First-principles data

Q: What does PBEsol ΔSCF on r2SCAN geometries give for a hydrogen–chlorine defect pair (H_i–Cl_Te) in zinc-blende cadmium telluride (space group F-43m) (charge 0, atom: Cd with 1 H at 1.87 Å, 3 Te at 2.84 to 2.97 Å and 1 Cl at 3.50 Å, 1.9 Å from the defect) (remark: such values missed their lab check, which had only other elements)?
A: The EB(Cd 3d) − EB(Cd 3d, perfect crystal) is -0.03 eV.